formula; system; theory; remark; dopant or impurity segregation energy, bulk Cu substitutional site as zero (negative if trapped) [eV]
Ru at the Σ19 (331)[1-10] symmetric tilt grain boundary in fcc Cu; substituting for Cu 2.3 Å from the boundary plane, one solute atom per 1.11 nm²; r2SCAN; this method missed its lab check; -0.12